Al6Cd2Se2S9 (P1); r2SCAN; theoretical electronic band gap: 3.05 eV
BiO2 (C2/c); HSE06; theoretical electronic band gap: 2.35 eV; vs experiment: optical gap 2.0 eV (monoclinic, powder, UV-Vis diffuse reflectance)